Calculated properties

Zn3FeInO6 (R3m) by r2SCAN+U → mass density 5.88 g/cm3, decomposition energy (negative if stable) 10 meV per atom
KAs$_4$O$_6$Cl (#191) by r2SCAN+rVV10 → mass density 3.76 g/cm3, decomposition energy (negative if stable) -12 meV per atom, energy of cohesion 4.11 eV per atom
Cs$_4$Cu$_2$Cd$_5$Se$_8$ (#23) by r2SCAN+rVV10 → mass density 5.57 g/cm3, energy of cohesion 3.01 eV per atom
YAuSn (#160) by r2SCAN+rVV10 → mass density 9.30 g/cm3, decomposition energy (negative if stable) 32 meV per atom, energy of cohesion 4.81 eV per atom, density of states at the Fermi level 0.12 per eV per atom
Pb$_2$PtI$_6$ (#2) by r2SCAN+rVV10 → mass density 6.28 g/cm3, decomposition energy (negative if stable) 30 meV per atom, energy of cohesion 2.85 eV per atom
Ta2S3 (P-31m) by DFT-r2SCAN → mass density 8.45 g/cm3, energy of cohesion 6.14 eV per atom, density of states at the Fermi level 0.25 per eV per atom
hexagonal HgO by r2SCAN+rVV10 → mass density 11.21 g/cm3, decomposition energy (negative if stable) -411 meV per atom, energy of cohesion 2.24 eV per atom [experiment: density 11.14 g/cm³ (trigonal); HgO (Pnma): cohesive energy 400 kJ/mol (heats of formation)]
Lu$_3$CuSiS$_7$ (#173) by DFT-PBEsol → mass density 6.28 g/cm3
FeTiO$_4$ (#65) by r2SCAN+rVV10 → mass density 4.61 g/cm3, energy of cohesion 5.90 eV per atom
YTaO$_4$ (#141) by DFT-r2SCAN → mass density 6.32 g/cm3, decomposition energy (negative if stable) 143 meV per atom, energy of cohesion 7.33 eV per atom [experiment: YTaO4 (phase not stated): density 7.5 g/cm³ (Nb-activated phosphor)]
MoFe2Co2Be18 (Fd-3m) by DFT-r2SCAN → mass density 3.95 g/cm3, energy of cohesion 4.16 eV per atom, density of states at the Fermi level 0.238 per eV per atom
AgInS$_2$ (#216) by DFT-PBE → mass density 1.85 g/cm3, decomposition energy (negative if stable) 262 meV per atom, energy of cohesion 2.92 eV per atom [experiment: AgInS2 (chalcopyrite, I-42d): density 5 g/cm³ (low-temperature form)]
Li$_6$YBi$_3$ (#164) by DFT-r2SCAN → mass density 5.83 g/cm3, decomposition energy (negative if stable) 62 meV per atom, energy of cohesion 2.72 eV per atom
TlSnSbSe$_3$ (#173) by r2SCAN+rVV10 → mass density 6.14 g/cm3, energy of cohesion 3.16 eV per atom
CaThPt2Sb2 (P-4m2) by optB86b-vdW → mass density 9.90 g/cm3, decomposition energy (negative if stable) 54 meV per atom
Rh$_2$PbBi$_3$ (#6) by DFT-r2SCAN → mass density 11.66 g/cm3, decomposition energy (negative if stable) 30 meV per atom, energy of cohesion 3.59 eV per atom, density of states at the Fermi level 0.52 per eV per atom